Within PBEsol, tetragonal Si2CGe [P-4m2, no. 115] is found to have an energy of formation of 0.28 eV/atom.
Within PBE, trigonal TaTiCN [P3m1, no. 156] is found to have an energy of formation of -0.81 eV/atom.
orthorhombic AuAg2In3 [Fmm2, no. 42] was studied in PBEsol, where its energy of formation equals -0.03 eV/atom.
cinnabar HgTe was studied in PBEsol, where its energy of formation equals -0.13 eV/atom. Experimentally, HgTe (F-43m) has a formation enthalpy of -7.6 kcal/mol, or -0.165 eV/atom (298 K).
Within MACE-MPA-0 (machine-learned potential), tetragonal YGe2NbO8 [I-4, no. 82] is found to have an energy of formation of -2.45 eV/atom.
rhombohedral GeSi2C2 [R3m, no. 160] was studied in PET-OMAD-S (machine-learned potential), where its energy of formation equals 0.21 eV/atom.
Within PBEsol, orthorhombic PdNiGeSi [Pmn21, no. 31] (remark: doubtful: it includes the strain energy of another functional's geometry) is found to have an energy of formation of -0.47 eV/atom.
Within PBE+D3(BJ), monoclinic AuAlCl4 [C2/m, no. 12] is found to have an energy of formation of -0.98 eV/atom.
trigonal Ta3Mo3C2N [P3, no. 143] was studied in PBEsol, where its energy of formation equals -0.55 eV/atom.
SnGe3 [P3m1] was studied in PET-OMat-S (machine-learned potential), where its energy of formation equals 0.05 eV/atom.
tetragonal Au2InSn [P4/mmm, no. 123] was studied in PBE, where its energy of formation equals -0.07 eV/atom.
Within MACE-MPA-0 (machine-learned potential), tetragonal KTlI2 [P4/mmm, no. 123] is found to have an energy of formation of -1.16 eV/atom.
Within PBEsol, monoclinic WTaGeSi3 [Cm, no. 8] is found to have an energy of formation of -0.39 eV/atom.
Within PBE, trigonal YHfZr2 [P3m1, no. 156] is found to have an energy of formation of 0.07 eV/atom.
SiP2O7 [P63/m] was studied in r2SCAN, where its energy of formation equals -2.56 eV/atom.
LaCuHf2O6 [P4/mmm] was studied in PBE, where its energy of formation equals -2.78 eV/atom.
orthorhombic Ba2ZrTiO6 [Amm2, no. 38] was studied in MACE-MPA-0+D3(BJ) (machine-learned potential), where its energy of formation equals -3.38 eV/atom.
rhombohedral Li2PTaO6 [R3, no. 146] was studied in PBE, where its energy of formation equals -2.32 eV/atom.
Ni2CuSn [Fm-3m] was studied in PBEsol, where its energy of formation equals -0.17 eV/atom.
Within PBEsol, Fe5Co3Ni2 [Cmmm] is found to have an energy of formation of 0.02 eV/atom.
rhombohedral Hg5S3Se2 [R-3m, no. 166] was studied in WC (remark: doubtful: it includes the strain energy of another functional's geometry), where its energy of formation equals -0.08 eV/atom.
hexagonal AgAl [P-6m2, no. 187] was studied in PET-OMat-S (machine-learned potential), where its energy of formation equals -0.06 eV/atom.
orthorhombic Rb6SbPTe8 [Amm2, no. 38] was studied in rSCAN (remark: doubtful: it includes the strain energy of another functional's geometry), where its energy of formation equals -0.76 eV/atom.
trigonal Na2ZnSiSe4 [P-3m1, no. 164] was studied in MACE-MPA-0 (machine-learned potential) (remark: doubtful: it includes the strain energy of another functional's geometry), where its energy of formation equals -0.35 eV/atom.
cubic YGa3 [Pm-3m, no. 221] was studied in r2SCAN, where its energy of formation equals -0.55 eV/atom.
hexagonal Ba3Mn2MoO9 [P63/mmc, no. 194] was studied in PBE+U, where its energy of formation equals -2.57 eV/atom.
Within PBEsol, cassiterite (SnO2) is found to have an energy of formation of -1.77 eV/atom. When SnO2 (P42/mnm) is measured, the formation enthalpy is -138.8 kcal/mol (rutile).
rhombohedral Ti3VO6 [R3, no. 146] was studied in PBE, where its energy of formation equals -2.92 eV/atom.
Within r2SCAN, InGa2AlO6 [Cm] (remark: doubtful: it includes the strain energy of another functional's geometry) is found to have an energy of formation of -2.29 eV/atom.
Within LDA, monoclinic HfZr3C4 [C2/m, no. 12] (remark: doubtful: it includes the strain energy of another functional's geometry) is found to have an energy of formation of -0.98 eV/atom.
HfTa3C4 [C2/m] was studied in PBEsol, where its energy of formation equals -0.79 eV/atom.
Within PBEsol, MgZnTe2 [R3m] is found to have an energy of formation of -0.59 eV/atom.